Calculated properties

Q: What does PBEsol give for O at the N position (next to 6 V) in Ti2V2CN3 (#166) (site fraction 1/12)?
A: The DOS within ~0.4 eV of EF is 0.453 states/eV per atom.